Simulation summary

Within HSE06 ΔSCF on r²SCAN+rVV10 geometries, a surface Zn atom (bonded to 4 O; 1.3 Å below the adsorbate-free surface's top heavy atom; one of 2 alike) beside reacted HCl (split into Cl (on Zn) and H (on O)) on hydroxylated wurtzite ZnO(0001), with 5.6 bridging OH per nm² (coverage 0.92 per nm²) (remark: its lab check passed, but had no case like this; the slab has an unscreened polarization field; the slab's own field lowers the top's lines by roughly 0.2 eV against the substrate's; other products may be lower) is found to have a Zn 2p3/2 relative binding energy (substrate line set to zero) of 0.58 eV.